Computed values

According to r²SCAN+rVV10, Y3AsSe2 [Immm] has a calculated band gap of 0.00 eV. At the DD-r²SCANH with spin-orbit coupling level, CdSnP₂ chalcopyrite shows a calculated band gap of 1.27 eV. When it is measured, the band gap is 1.17 eV (chalcopyrite). At the r²SCAN+rVV10 level, Ho1 Mn1 O3 [Pnma] shows a ΔEf of -3.13 eV/atom. At the DFT-r2SCAN level, Ga1 Ni3 Tm4 [Pmm2] shows a ΔEf of -0.52 eV/atom. At the r²SCANh level, Ca16 Ge15 N32 Sn1 [I4̄] shows a ΔEf of -0.78 eV/atom. At the DFT-r2SCAN level, C1 O1 Ti2 [R3̄m] shows an atomic volume of 10.0 Å³/atom. At the DFT-r2SCAN level, As27 Ga26 Pd1 [F4̄3m] shows a net magnetization of 0.00 μB/atom. At the r²SCAN+rVV10 level, As1 Sc4 Te3 [Cmmm] shows a crystal elongation from the Wulff construction of 1.07, an equilibrium crystal shape (ECS) flatness of 1.02, a Wulff area fraction of the main facet family of 68 %, a mean specific surface energy of the Wulff polyhedron of 0.605 J/m2 and a formation energy E_f of 5 nm NPs of -1.282 eV/atom.